Calculated properties

Compound, System, Method, Distance between the central Ge and the leaving O [Å], Magnitude of the imaginary frequency ν‡ [1/cm], Bond-forming Ge–F distance [Å], Entering group–reaction centre–leaving group angle [deg]
the fourth transition state in the aqueous cleavage of the Ge-O bond of Ge(OH)F2-OGe(OH)3 (a cluster model of GeO2) by HF2⁻, "3 further explicit waters, etchant at 1 mol/L, associative path; at this point: Ge-F forms and H transfer", B3LYP-D4/C-PCM, 1.804, 109, 2.622, 76